{"formula": "tetragonal SnCs2ClBr5", "sg": "I4mm", "xc": "r²SCAN", "density [g/cm³]": 4.195, "mean distance to the nearest neighbour [Å]": 2.864, "lattice constant a [Å]": 7.703, "lattice constant c [Å]": 10.93, "mean distance from the Sn site to its 6 nearest neighbours [Å]": 2.601}
{"formula": "orthorhombic PbIn3Ru2", "sg": "Pmmm", "xc": "r²SCAN", "theoretical band gap [eV]": 0.0}